DFT results

B2NP [P-4m2, #115] (under biaxial strain of -1.2% in the (110) plane) was studied in DFT-PBEsol, where its softest optical mode frequency at q = 0 (negative if unstable) equals 255.0 1/cm, its average κL at 300 K equals 111.4 W m⁻¹ K⁻¹, its phonon thermal conductivity κph in the plane normal to c at 300 K equals 121.0 W m⁻¹ K⁻¹, its c-axis lattice thermal conductivity at 300 K equals 92.32 W m⁻¹ K⁻¹ and its average κL at 300 K (isotopically pure) equals 118.6 W m⁻¹ K⁻¹.
Within DFT-r2SCAN, HgCd2Mg3S6 [P3m1, #156] is found to have a softest optical mode frequency at q = 0 (negative if unstable) of 24.21 1/cm, an average κL at 300 K of 5.040 W m⁻¹ K⁻¹, a phonon thermal conductivity κph in the plane normal to c at 300 K of 6.894 W m⁻¹ K⁻¹ and an average κL at 300 K (isotopically pure) of 5.222 W m⁻¹ K⁻¹.